Calculated properties

PBEsol at r2SCAN's lattice predicts that As on Ga's site next to interstitial H in zinc-blende GaAs in F-43m (charge +1, C3v symmetry, local vibrational mode: the 2nd highest of 2, a bend or wag of H across its bond to As, 2-fold degenerate) has a vibrational wavenumber in the harmonic approximation using a cell with 64 sites and a single k point of 666 cm-1. HSE06 ΔSCF on r2SCAN+rVV10 geometries predicts that a C atom (bonded to H and 2 C, and to Al of the surface; one of 2 alike) of adsorbed RuCp2 (with a ligand detached from its metal) on clean (10-10)-oriented AlN surface (areal coverage of 1.08 per square nanometer) (remark: not checked against measurements; partly dissociated, with a bond stretched by over 18%) has a core-level C 1s binding-energy shift (relative to C bonded to H, 2 C and Ru in gaseous RuCp2) of -0.70 eV. HSE06-D3(BJ)//r2SCAN+rVV10 gives the reaction Cr(CO)6 → Cr(CO)5* + CO (neutral ligand's displacement) on alpha-cristobalite SiO2 (101) surface, single silanol coverage 4.9 /nm² (surface cell area 1.63 nm²) (remark: not checked against measurements) an E_ads before reaction (negative = bound) of -0.58 eV, a reaction energy with both reactants and products at infinite separation of 0.61 eV, an energy change from the separated reactants to the separated products, at the energetically preferred site found of 0.56 eV, an energy of reaction from isolated reactants to adsorbed products, before any product desorbs of 0.43 eV and a ΔE_des of the gaseous product of 0.18 eV. HSE06 ΔSCF on r2SCAN+rVV10 geometries predicts that a Zr atom (in Cl3Zr; bonded to 3 Cl, and to 3 Ge of the surface) of the adsorbed product of the step ZrCl4 → ZrCl3* + Cl* on bare Ge(100), with buckled dimers (p(2×2)) (coverage 0.78 per nm²) (remark: its lab check passed, but had no case like this; its calibration, in a metal, may not carry over; the product may have lower forms; less sure, as electrons probably drifted into a level that the hole pulls down; less sure for a transition metal in a compound) has a Zr 3d5/2 core ionization energy (relative to the vacuum level of the surface with no adsorbate, calibrated using one experimental peak) of 185.45 eV. r2SCAN on HSE06 geometries gives the Y_{Ge}–Vac_{O} complex in α-quartz GeO2 in P3_121, trigonal (charge 0, spin 1/2, about C1 symmetry, nucleus: O with 2 Ge at 1.75 to 1.77 Å, 1.77 Å from the atom with the most spin) (remark: this charge is never the stable one) a ¹⁷O CQ of -6.19 MHz and a Voronoi spin population of the atom of 0.086 electrons. DD-PBE0 on HSE06 geometries gives the Ti_{Hf}–H_{i} complex in HfZrO4 in Pc, monoclinic (polar orthorhombic phase, Hf and Zr in alternate (001) planes, charge -3, spin 1, about C1 symmetry, nucleus: O with 1 Hf at 2.00 Å, 1 Zr at 2.08 Å and 1 Ti at 2.22 Å, 2.22 Å from the atom with the most spin) an isotropic part of the ¹⁷O hyperfine tensor of 1.38 MHz, a uniaxial hyperfine constant b of the oxygen-17 nucleus (A∥ = a + 2b) of -0.67 MHz, a ¹⁷O CQ of 1.20 MHz and a Voronoi spin population of the atom of 0.035 electrons. r2SCAN+rVV10//rev-vdW-DF2 predicts that Me-amd adsorbed on Co/Si-terminated CoSi2(110) (Me-amd: N,N'-dimethylacetamidinate) (remark: the same calculation in rev-vdW-DF2 missed its lab check) has a reaction energy to form it from the gases CH4, NH3 and H2 of 3.09 eV. DFT (r2SCAN) predicts that tetragonal (P42/nmc) HfO2 with Ca on 3.12% of the cation sites and Ta on 6.25% of the cation sites (stress-free, one quasi-random Hf29Ta2CaO64 cell) (remark: not checked against measurements; the tetragonal cell is distorted, and is tetragonal only on average) has an average high-frequency dielectric constant ε∞ of 4.77. DFT (r2SCAN) predicts that the Ge_{Ga}–Vac_{N} complex in wurtzite GaN (spin state with total moment 0 μB for defect charge +2 and 1 μB for defect charge +1, metastable form of the defect at charge +1) (remark: the pair isn't bound at some charges) has a mass-weighted displacement ΔQ between charge states +2 and +1 of 3.61 amu^½ Å and a max. atomic displacement, +2/+1 of 0.23 Å. r2SCAN with semicore states predicts that a Ga atom (bonded to 4 O at 1.84 to 1.88 Å) in amorphous Ga-Zn-O with Ga:Zn = 1:5 (defect-free, melt-quenched sample 4) (remark: such values missed their lab check; a learned potential made the glass) has a ⁷¹Ga NMR quadrupolar coupling parameter C_Q of 8.8 MHz. DFT (r2SCAN) predicts that Si-site Ta impurity at the Lomer edge dislocation with C core in cubic SiC in F-43m, cubic (Burgers vector 1/2⟨110⟩, line along ⟨110⟩, glide plane (001), core structure: 5/7 ring, one defect per 12.3 Å of line) (remark: the crystal between the cell's cores is strongly sheared) has a dNN(Ta), bulk, q = +1 of 2.02 Å and a Löwdin atomic charge on Ta in the bulk (q = +1) of 1.25 e. DD-PBE0 on HSE06 geometries gives Be_{Al} in corundum (Al2O3) (charge +1, spin 1, about C1 symmetry, nucleus: O with 4 Al at 1.87 to 2.03 Å, 2.48 Å from the atom with the most spin) an isotropic part of the ¹⁷O hyperfine tensor of -9.27 MHz, a uniaxial hyperfine constant b of the oxygen-17 nucleus (A∥ = a + 2b) of -9.20 MHz, a ¹⁷O CQ of -1.01 MHz and a Voronoi spin population of the atom of 0.101 electrons. hybrid DFT (HSE06) gives K_{Sb} in stibnite (Sb2S3) (Wyckoff 4c, CN = 6 (S), d_avg = 2.84 Å) a shortest K–S separation, defect charge 0 of 2.98 Å, a K displacement from the ideal lattice site, charge state 0 of 0.77 Å, a shortest K–S separation, defect charge -2 of 3.02 Å and a K displacement from the ideal lattice site, charge state -2 of 0.57 Å. RPBE on r2SCAN geometries gives dissolved Cd in Ir in Fm-3m (remark: the same calculation in r2SCAN missed its lab check on differences between solutes) an equilibrium Ea for diffusion via vacancies, from the ground-state site of 3.62 eV. r2SCAN with HSE06 band edges gives Pd_{i} in cubic MgZn7Se8 in F-43m, cubic (alloy with ordered site occupancies) (remark: a lower state may be missing; less sure for a partly filled d or f shell; a charge may not be stable; the host's gap may be too narrow) a double donor level (2+/+) above Ev of 0.17 eV and a double donor level (2+/+) below Ec of 2.32 eV. r2SCAN with a full core hole predicts that an O atom (neighbours Ga at 1.83 Å (which has 5 O), Ga at 1.88 Å (5 O), Zn at 1.91 Å (4 O)) in amorphous Ga-Zn-O with Ga:Zn = 2:1 (pristine structure from quench run 7, 1 eV line broadening, absolute energy scale set by the measured peak of ZnO) (remark: not checked against measurements; a learned potential made the glass) has a cross section at the 1st of 2 maxima in the O K-edge NEXAFS spectrum of 1.25 Mb and a σ_peak (O K-edge, 2nd of 2 peaks) of 0.58 Mb.